Simulation summary

Compound & System & Method & Remark & Minimum S(molecule)–H(surface) distance [Å] & Adsorbate net charge from Bader analysis [e] \\
\hline
SiOCH model surface of methylated a-SiO2 (2.8 Si-CH3/nm², 1.4 OH/nm²) & diethyl disulfide adsorbed, 1.45 nm² periodic slab model & r²SCAN+rVV10 & one patch of a glass that a learned potential made; the slab may have a lower form & 2.23 & 0.06 \\